Simulation summary

Ga3AlP4 (space group P-4m2) by GFN1-xTB (tight binding) → compression modulus 70 GPa
fluorite-type SrCl2 (space group Fm-3m) by DFT-PBEsol → cell length a 6.906 Å, ρ 3.196 g cm⁻³, average nearest-neighbor distance 2.991 Å, shortest Sr–X distance (X in the first shell) 2.991 Å, maximum distance from Sr to its first-shell neighbors 2.991 Å [lab value: a = 6.977 Å (fluorite type), density = 3.094 g/cm³]
MgZnTe2 (space group P-4m2) by r2SCAN+D3(BJ) (remark: doubtful: it includes the strain energy of another functional's geometry) → formation energy from the elements -0.77 eV atom⁻¹
anatase-type ZrO2 (space group I41/amd) by DFT-PBE → E − E_fluorite -61.22 meV per atom
Ba2HfZrO6 (space group P4/mmm), -2.4% biaxial strain in the (110) plane by DFT-PBEsol → V/N 14.0 Å3/atom
Ta3CP2 (space group R32) by DFT-PBEsol → V/N 14.2 Å3/atom
MgCdZn2O4 (space group Pm), sheared by +1.5% between the [100] and [010] axes by WC → harmonic mean of the directional hole effective masses 0.530 m₀, E_strain 0.271 meV per atom, shear component of the stress tensor 0.459 GPa
Fe2Hg2Zn9 (space group I-43m) by DFT-PBE → V/N 15.4 Å3/atom
TaWC2 (space group R-3m), +3.6% [0001] uniaxial strain by PET-OMat-S (machine-learned potential) → V/N 11.0 Å3/atom
Ti2V2Mn2FeCo (space group P4mm) by AM05 → magnetic moment 0.03 μB/atom
Ag2InSn (space group P3m1), +1% isotropic strain within the (0001) plane by DFT-PBEsol → strain perpendicular to the (0001) plane -0.862 %
ScGaN2 (space group P4/mmm) by PET-MAD-S 1.6 (machine-learned potential) → softest optical mode frequency at q = 0 (negative if unstable) 110.0 cm-1
3C-SiC (space group F-43m) by WC → calculated lowest direct bandgap 4.463 eV [lab value: smallest direct gap = 6.0 eV (cubic, 300 K)]
Ti2IrPtSi4 (space group Pm) by DFT-PBEsol → V/N 14.2 Å3/atom
Pd2Si (space group I4/mmm) by PW91 → resistivity–mean free path product in the basal plane 13.45 10⁻¹⁶ Ω m², product of resistivity and electron mean free path along the c direction 6.855 10⁻¹⁶ Ω m²
Mn6AgCu2O12 (space group P-3) by PBE+U → V/N 10.5 Å3/atom